compound; system; theory; remark; result
tetragonal (P42/nmc) phase of ZrO2 doped with Ni on 3.12% of cation sites, with 1.56% of the O sites vacant for charge compensation; stress-free, one quasi-random Zr31NiO63 cell; HSE06 hybrid DFT; not checked against measurements; calculated energy band gap (counting any defect levels) 4.97 eV
polar o-Hf0.5Zr0.5O2 with 6.25% of the cations replaced by Y and 1.56% of the O sites left vacant as compensation; clamped to the polar phase's (001) plane at -3% biaxial strain, in its own lowest orientation, one quasi-random Hf15Zr15Y2O63 cell; r2SCAN+rVV10; not checked against measurements; calculated energy band gap (counting any defect levels) 3.85 eV
wurtzite-type Al0.83Sc0.17N with gadolinium substituted on 2.08% of the cation sites; stress-free, one quasi-random Al39Sc8GdN48 cell; r2SCAN meta-GGA; "the same calculation in HSE06 missed its lab check; 4f levels left out"; calculated energy band gap (counting any defect levels) 4.20 eV
Zn-doped m-ZrO2 (P21/c), 3.12 cat% Zn, with 1.56% compensating O vacancies; stress-free, one quasi-random Zr31ZnO63 cell; HSE06 on r2SCAN+rVV10 geometries; not checked against measurements; calculated energy band gap (counting any defect levels) 5.24 eV
wurtzite AlN with Ca on 8.33% of the cation sites and Zr on 8.33% of the cation sites; (0001) film at -1% biaxial strain, one quasi-random Al40Ca4Zr4N48 cell; HSE06 on r2SCAN+rVV10 geometries; this method missed its lab check; calculated energy band gap (counting any defect levels) 3.46 eV
molybdenum-doped monoclinic Hf0.5Zr0.5O2, S.G. P21/c, cation-site fractions 12.5% Mo and 6.25% compensating vacancies; stress-free, one quasi-random Zr14Hf12Mo4O64 cell; HSE06 hybrid DFT; not checked against measurements; calculated energy band gap (counting any defect levels) 3.53 eV
perovskite SrZrO3; (001) film at +1% biaxial strain, space group Pnma; HSE06 on r2SCAN+rVV10 geometries; not checked against measurements; calculated energy band gap 5.33 eV
antipolar orthorhombic Pbca HfO2 with a cerium cation fraction of 6.25%; clamped to the polar phase's (001) plane at +2% biaxial strain, in its own lowest orientation, one quasi-random Hf30Ce2O64 cell; DFT-LDA; not checked against measurements; calculated energy band gap (counting any defect levels) 2.23 eV
rock salt AlN with Cr on 50% of the cation sites; stress-free, one quasi-random Al24Cr24N48 cell; DFT-LDA; "the same calculation in HSE06 missed its lab check; a structure wasn't relaxed in its final electronic state; an electronic state is unsure"; calculated energy band gap (counting any defect levels) 0.00 eV
non-polar orthorhombic (Pbcn) HfO2 with uncompensated vacancies on 3.12% of the O sites; stress-free, Hf32O62 cell; DFT-LDA; not checked against measurements; calculated energy band gap (counting any defect levels) 1.07 eV
antipolar orthorhombic Pbca Hf0.5Zr0.5O2 with a titanium cation fraction of 6.25%; clamped to the polar phase's (001) plane at -1% biaxial strain, in its own lowest orientation, one quasi-random Hf15Zr15Ti2O64 cell; DFT-LDA; not checked against measurements; calculated energy band gap (counting any defect levels) 3.07 eV
3R-stacked bilayer MoS2 (AbA BcB); under a vertical pressure of 4 GPa, sites lettered from the bottom, anions in capitals; rev-vdW-DF2; not checked against measurements; calculated energy band gap 0.92 eV
SrHfO3 (hexagonal, 4H polytype); stress-free, space group P31c; HSE06 on r2SCAN+rVV10 geometries; "not checked against measurements; the 4H hexagonal cell's phonons weren't tested"; calculated energy band gap 5.58 eV
polar orthorhombic (Pca21) HfO2 with Lu on 12.5% of the cation sites and compensating vacancies on 3.12% of the O sites; stress-free, one quasi-random Hf28Lu4O62 cell, uniform polarization reversal with oxygen crossing the cation planes, through Pbcm; HSE06 on r2SCAN+rVV10 geometries; -; calculated energy band gap (at the transition state) 4.80 eV
Ba2HfO4 member of the Ruddlesden-Popper homologous series; (001) film at 0% biaxial strain, space group I4/mmm; DD-PBE0 on r2SCAN+rVV10 geometries; not checked against measurements; calculated energy band gap 5.40 eV
HfO2 in the polar orthorhombic Pca2_1 structure with Al replacing 3.12% and Gd replacing 3.12% of the cations, charge-balanced by vacancies on 1.56% of the O sites; stress-free, one quasi-random Hf30AlGdO63 cell; HSE06 hybrid DFT; "not checked against measurements; 4f levels left out"; calculated energy band gap (counting any defect levels) 5.47 eV
wurtzite-type GaN with indium substituted on 16.7% of the cation sites; (0001) film at +2% biaxial strain, one quasi-random Ga40In8N48 cell; DFT-LDA; the same calculation in HSE06 missed its lab check; calculated energy band gap (counting any defect levels) 1.39 eV
polar orthorhombic (Pca21) ZrO2 with Mo on 12.5% of the cation sites and compensating vacancies on 6.25% of the cation sites; stress-free, one quasi-random Zr26Mo4O64 cell; r2SCAN meta-GGA; not checked against measurements; calculated energy band gap (counting any defect levels) 2.63 eV
polar orthorhombic (Pca21) ZrO2 with Al on 6.25% of the cation sites and compensating vacancies on 1.56% of the O sites; clamped to the polar phase's (001) plane at -2% biaxial strain, in its own lowest orientation, one quasi-random Zr30Al2O63 cell; r2SCAN+rVV10; not checked against measurements; calculated energy band gap (counting any defect levels) 4.03 eV
wurtzite AlN with Zn on 16.7% of the cation sites and Ge on 16.7% of the cation sites; stress-free, one quasi-random Al32Zn8Ge8N48 cell; HSE06 hybrid DFT; this method missed its lab check; calculated energy band gap (counting any defect levels) 3.24 eV
the 180° domain wall on (21-30) in wurtzite BN; an IDB* with a kink every 2½ cells, whose step moves those kinks, at +2% biaxial strain across the polar axis; r2SCAN+rVV10; "not checked against measurements; small changes of the gap are unreliable"; "calculated energy band gap (of a single domain, on the supercell's k-mesh) 5.86 eV; calculated energy band gap (with the walls, on the supercell's k-mesh) 5.89 eV; ΔE_VBM relative to a single domain -0.01 eV; conduction band edge energy referenced to the single-domain conduction band edge 0.01 eV"
perovskite polymorph of BaZrO3; (001) film at +3% biaxial strain, space group Ima2; HSE06 on r2SCAN+rVV10 geometries; "not checked against measurements; its symmetry isn't settled"; calculated energy band gap 4.51 eV
germanium-doped, cation-deficient GaN, hexagonal BN-like polymorph with planarity enforced, 6.25% dopant and 2.08% compensating vacancies on cation sites; stress-free, one quasi-random Ga44Ge3N48 cell; HSE06 on r2SCAN+rVV10 geometries; this method missed its lab check; calculated energy band gap (counting any defect levels) 2.53 eV
perovskite superlattice with SrTiO3 and LaScO3 layered parallel to the (111) plane; 2 and 2 cation planes in turn, stress-free, space group P1; HSE06 on r2SCAN+rVV10 geometries; not checked against measurements; calculated energy band gap 4.51 eV
(110) rs-SrO/rs-BaO SL; 2 and 1 cation planes in turn, stress-free, space group Immm; DD-PBE0 on r2SCAN+rVV10 geometries; not checked against measurements; calculated energy band gap 4.64 eV
antipolar orthorhombic Pbca HfO2 with a silicon cation fraction of 6.25%; clamped to the polar phase's (111) plane at -2% biaxial strain, in its own lowest orientation, one quasi-random Hf30Si2O64 cell; HSE06 on r2SCAN+rVV10 geometries; not checked against measurements; calculated energy band gap (counting any defect levels) 5.62 eV
cubic zinc-blende AlN with 25% of the cations substituted by La; stress-free, one quasi-random Al36La12N48 cell; HSE06 on r2SCAN+rVV10 geometries; this method missed its lab check; calculated energy band gap (counting any defect levels) 3.02 eV
rs-MgO (16-f.u. supercell, 2 Mg replaced with Be); one quasi-random cell, (001) film clamped to the lattice of TiN, space group P1; DD-PBE0 on r2SCAN+rVV10 geometries; not checked against measurements; calculated energy band gap 7.65 eV
polar o-Hf0.5Zr0.5O2 with 3.12% of the cations replaced by Ca and 1.56% of the O sites left vacant as compensation; clamped to the polar phase's (111) plane at -2% biaxial strain, in its own lowest orientation, one quasi-random Zr16Hf15CaO63 cell; r2SCAN meta-GGA; not checked against measurements; calculated energy band gap (counting any defect levels) 4.09 eV
wurtzite GaN with Sc on 33.3% of the cation sites, with the dopants filling adjacent basal planes in turn; stress-free, Ga32Sc16N48 cell, lowest unconstrained path found for polarization reversal in 48 formula units; HSE06 on r2SCAN+rVV10 geometries; -; calculated energy band gap (at the transition state) 3.31 eV
tetragonal (P42/nmc) phase of Hf0.5Zr0.5O2 doped with Ni on 9.38% of cation sites, with 4.69% of the O sites vacant for charge compensation; stress-free, one quasi-random Zr15Hf14Ni3O61 cell; HSE06 hybrid DFT; "not checked against measurements; the tetragonal cell is distorted, and is tetragonal only on average"; calculated energy band gap (counting any defect levels) 4.74 eV
polar orthorhombic (Pca21) HfO2 with Al on 6.25% of the cation sites and compensating vacancies on 1.56% of the O sites; (111) film at +1% biaxial strain, one quasi-random Hf30Al2O63 cell, lowest unconstrained path found for polarization reversal in 32 formula units; HSE06 on r2SCAN+rVV10 geometries; -; calculated energy band gap (at the transition state) 5.69 eV